DFT results

Pca2_1 Hf0.5Zr0.5O2 (010) slab in vacuum (5 cation layers), polar axis along c, alternating Hf and Zr planes, clean surfaces by r2SCAN+rVV10 (remark: not checked against measurements; it may have no barrier to the lower form; only metastable) => effective coordination number in cation layer 3 (counted from the face with the higher vacuum level) 6.2